## GaO<sub>6</sub>Y<sub>3</sub> in Cmc2<sub>1</sub>
DFT (r2SCAN) results
computed E<sub>P</sub> at the smallest direct gap: 0.97 eV

## double perovskite Ba<sub>2</sub>MnMoO<sub>6</sub>
r2SCAN+U results
computed E<sub>P</sub> at the smallest direct gap: 0.00 eV
computed energy of the absorption threshold above the fundamental gap: 0.30 eV
optical anisotropy Δn (589 nm): 0.074
RI at 589 nm: 2.50

## Ba3Ta2O8 in R-3m, gap: HSE06, wavelength: 420, thickness: 500
DFT (r2SCAN) results
computed E<sub>P</sub> at the smallest direct gap: 0.00 eV

## orthorhombic CaTiO3 in Pnma, gap: HSE06, wavelength: 589, thickness: 500
DFT (r2SCAN) results
computed E<sub>P</sub> at the smallest direct gap: 0.56 eV